Computed values

1. monoclinic PbCdSn4S2Te4 (Cm): DFT-PBEsol theoretical E_gap 0.21 eV
2. Sr6AsN (C2/m), -3% uniaxial strain along [100]: DFT (LDA) volume per atom 34.8 Å³ per atom
3. tetragonal CGe3 (P-4m2): PET-OMat-S (machine-learned potential) bulk modulus B0 92 GPa
4. trigonal ordered NaTaSe0.5S1.5 (P3m1): DD-RSH-CAM+SOC theoretical E_gap 0.96 eV